α-aluminum(III) oxide in R-3c, Mg_Al–H_i pair, charge +2, spin 1, about C1 symmetry, nucleus: Al with 6 O at 1.83 to 2.00 Å, 3.26 Å from the atom with the most spin; HSE (remark: the isotropic part lacks core polarization); principal ²⁷Al hyperfine value (smallest in size) -11.7 MHz; principal ²⁷Al hyperfine value (middle in size) -13.1 MHz; principal ²⁷Al hyperfine value (largest in size) -13.8 MHz